## Sc5SiSeS3 (space group Cm)
r²SCAN results
bulk modulus B: 94 GPa